Simulation summary

GdYC₄ (Cmmm) by DFT-r2SCAN => net magnetic moment μ 0.00 Bohr magnetons per atom
BaLaThCu₃Sb₄ (P1) by r²SCAN+rVV10 => net magnetic moment μ 0.00 Bohr magnetons per atom
Cu₂Ge (P6̄2m) by DFT-r2SCAN => net magnetic moment μ 0.00 Bohr magnetons per atom
Li₂Ag (P6/mmm) by DFT-PBEsol => net magnetic moment μ 0.00 Bohr magnetons per atom
NiPtO₃ (P2₁/c) by DFT-r2SCAN => net magnetic moment μ 0.00 Bohr magnetons per atom
MgHfO₂F₂ (Cmmm) by DFT-r2SCAN => net magnetic moment μ 0.00 Bohr magnetons per atom
LiVS2 (P63/mmc) by DFT-r2SCAN => net magnetic moment μ 0.00 Bohr magnetons per atom
Zn₃MnO₄ (I4̄2m) by r²SCAN+U => net magnetic moment μ 0.00 Bohr magnetons per atom